First-principles data

We ran r²SCAN on Al4Pb (I4/m, #87) and found that its crystal density is 5.347 g/cc, its average nearest-neighbor distance is 2.843 angstrom, its a is 6.771 angstrom, its length of lattice vector c is 4.269 angstrom and its average Pb-site bond length (12 nearest neighbors) is 3.068 angstrom.
We ran GGA-PBEsol on AgAuCu2Sn8 (I4/mmm, #139) and found that its incompressibility is 72 GPa.
We ran QSGW on HfSeH2 (R3m) and found that its theoretical minimum direct band gap is 1.577 eV.
We ran r²SCAN on Ba2SeTe (R-3m) (on the lattice of Pb2SeTe) and found that its ε_s is 10.3.
We ran PBEsol+DMFT on TiRuNiZn (Pmmm, #47) (same cell size and shape as ScRuNiZn) and found that its theoretical energy band gap is 0.00 eV.
When kesterite Ag2ZnGeS4 (I-4, #82) is calculated with HISS, the atomic volume is 21.5 Å^3/atom.
We ran PET-OMAD-S (machine-learned potential) on SrMg2CuGa (I4mm, #107) and found that its lowest zone-center optical phonon frequency (negative if imaginary) is 98.28 cm⁻¹.
When Ir2Cu2Ni (R-3m, #166) is calculated with optPBE-vdW, the atomic volume is 13.3 Å^3/atom.